DFT results

Task: estimate the PBE result for ScGaAl$_{2}$O$_{6}$ (scandium gallium aluminum oxide) (No. 146).
Answer: lowest optical phonon at the zone centre (negative if imaginary) 182.1 cm⁻¹